Task: estimate the DFT (r2SCAN) result for ScZr3Sb2 in #107 (at 300 K).
Answer: cubic forces at classical thermal displacements percent of harmonic 14, four phonon percent of heat carrying phonons scattering 7 and tunnelling percent of conductivity 2

Task: estimate the DFT (r2SCAN) result for fluorcaphite (SrCa4(PO4)3F) (at 600 K).
Answer: cubic forces at classical thermal displacements percent of harmonic 19, four phonon percent of heat carrying phonons scattering 34 and tunnelling percent of conductivity 72

Q: What does r2SCAN+U give for Ba3MnHf2O9 in #164 (at 600 K)?
A: The cubic forces at classical thermal displacements percent of harmonic is 19, the four phonon percent of heat carrying phonons scattering is 9 and the tunnelling percent of conductivity is 14.

Q: What does DFT (r2SCAN) give for YBiO3 in #15 (at 300 K)?
A: The cubic forces at classical thermal displacements percent of harmonic is 16, the four phonon percent of heat carrying phonons scattering is 16 and the tunnelling percent of conductivity is 14.